DFT results

CdCl2-type NiI2
functional: PBE+D3(BJ)
remark: not the ground state
average volume per atom: 28 A^3/atom

monoclinic Al2 N1 P1 [Cm], neutral P monovacancy, under -2.25% of biaxial strain in the (10-10) plane (on the ordered crystal's own axes), 32-atom cell
functional: GGA-PBE
mean radial displacement of the defect's first coordination shell (positive outward): -0.233 angstrom
largest displacement of a host atom: 0.388 angstrom

monoclinic Ti-Mo-Pt-Ni compound TiMoPt2Ni2 [Cm], (010)-oriented surface, 8.2 Å film
functional: MACE-MPA-0 (machine-learned potential)
surface formation energy: 2.2 J m⁻²

TaSi3C3Sn [Pmm2], neutral Sn interstitial, 32-atom cell
functional: GGA-PBE
largest displacement of a host atom: 2.324 angstrom